AM05 run on rutile TiO2, Si incorporated on the Ti sublattice, 1/8 substitution (remark: doubtful: it includes the strain energy of another functional's geometry) finished: substitution energy E_sub = 1.4 eV
DFT (PBE) run on Ta2O5 [Cmmm], Ti substituting for Ta, 1 in 8 finished: substitution energy E_sub = 1.8 eV
DFT (PBEsol) run on TaWC [P3m1], Si substituting for C, 1 in 9 finished: substitution energy E_sub = 3.5 eV
DFT (PBEsol) run on Zr2TaNbN4 [Pmm2], Pb substituting for Nb, 1 in 4 finished: substitution energy E_sub = 6.4 eV
DFT (PBEsol) run on magnesium tantalum oxide (MgTa2O6) [Pmn21], N incorporated on the O sublattice (site 4 of 4), 1/24 substitution finished: substitution energy E_sub = 5.3 eV
DFT (PBE) run on sodium indium sulfide (NaInS2) [R-3m], Cl incorporated on the S sublattice, 1/14 substitution (remark: doubtful: it includes the strain energy of another functional's geometry) finished: substitution energy E_sub = -0.2 eV
SevenNet-l3i5 (machine-learned potential) run on AlCu [P-6m2], Ge substituting for Al, 1 in 18 finished: substitution energy E_sub = 0.6 eV
DFT-LDA run on scheelite-type BaWO4 [I41/a], Pb incorporated on the Ba sublattice, 1/4 substitution (remark: doubtful: it includes the strain energy of another functional's geometry) finished: substitution energy E_sub = 4.7 eV